Simulation summary

r2SCAN+rVV10 gives cubic SrS(100) on cubic BaZrO₃(100) a work of separation per unit area of 1.75 J/m^2, a minimum distance across the interface d_min of 2.60 Å and an interface dipole of 0.453 eV.
r2SCAN+rVV10 gives α-Al(100) on orthorhombic Nb₂B₃(010) a work of separation per unit area of 3.86 J/m^2, a minimum distance across the interface d_min of 2.51 Å and a work function difference (Al minus Nb₂B₃) of 0.274 eV.
r2SCAN+rVV10 with HSE06 band edges predicts that tetragonal CuAl₂(211) on top of cubic BN(110) (remark: this method failed a lab check: a barrier's change between two metals on one substrate) has an electron Schottky barrier of 3.02 eV and a hole Schottky barrier of 2.77 eV.
r2SCAN+rVV10 predicts that cubic Laves phase YPt₂(111) on trigonal SrZn₂P₂(0001) (remark: this method failed a lab check: work of separation) has a work of separation per unit area of 2.28 J/m^2.
r2SCAN+rVV10 with HSE06 band edges predicts that orthorhombic NiGe(011) on top of rhombohedral MgB₉N(101̄1) (remark: this method failed a lab check: a barrier's change between two metals on one substrate) has an electron Schottky barrier of 1.29 eV and a hole Schottky barrier of 1.06 eV.
r2SCAN+rVV10 gives face-centered cubic Ag(111) on cubic Mo₃Ga(110), lattice match 3 a work of separation per unit area of 2.96 J/m^2, a minimum distance across the interface d_min of 2.63 Å and a work function difference (Ag minus Mo₃Ga) of 0.655 eV.
r2SCAN+rVV10 predicts that tetragonal GeO₂(110) on tetragonal CdSnP₂(100), lattice match 3 has a work of separation per unit area of 0.896 J/m^2, a minimum distance across the interface d_min of 1.60 Å and an interface dipole of 1.63 eV.
r2SCAN+rVV10 predicts that palmierite-type Ba₃P₂O₈(0001) on tetragonal SnO₂(101) has a work of separation per unit area of 0.480 J/m^2, a minimum distance across the interface d_min of 2.91 Å and an interface dipole of -1.24 eV.